First-principles data

[r2SCAN+U] LiMn2F6 in C2: density = 3.76 g/cm³, energy above competing phases = 10 meV/atom
[r²SCAN] potassium perrhenate (KReO4) in I-42m: density = 4.24 g/cm³, energy above competing phases = 46 meV/atom, cohesive energy = 5.30 eV/atom [measured: KReO4 (tetragonal, I41/a): density 4.68 g/cm³]
[r²SCAN] CsMnAs in P4/nmm: density = 4.94 g/cm³, cohesive energy = 2.92 eV/atom
[r²SCAN] Cs2CuF6 in I4/mmm: density = 4.14 g/cm³, energy above competing phases = -42 meV/atom, cohesive energy = 3.39 eV/atom
[r²SCAN] Ce3Ga2B12 in I41/amd: density = 5.55 g/cm³, energy above competing phases = 14 meV/atom, cohesive energy = 6.01 eV/atom, states at Fermi level = 0.29 per eV per atom
[r²SCAN] Mn2Co3Ge in Immm: density = 8.66 g/cm³, cohesive energy = 4.31 eV/atom, states at Fermi level = 0.37 per eV per atom
[r²SCAN] CsNa2As in Fm-3m: density = 3.68 g/cm³, energy above competing phases = 98 meV/atom, cohesive energy = 1.84 eV/atom
[r²SCAN] ScTaReIr in F-43m: density = 15.43 g/cm³, energy above competing phases = 166 meV/atom, cohesive energy = 7.31 eV/atom, states at Fermi level = 0.10 per eV per atom